Calculated properties

MnPd2 [Pnma]
functional: r2SCAN
formation energy: -0.45 eV per atom

tetragonal VCrGa2 [I4/mmm]
functional: PBEsol
formation energy: -0.04 eV per atom

tetragonal Li2BaSiS4 [I-42m]
functional: PBEsol
formation energy: -1.43 eV per atom

trigonal Sc2TiCN2 [P-3m1]
functional: r2SCAN
formation energy: -1.52 eV per atom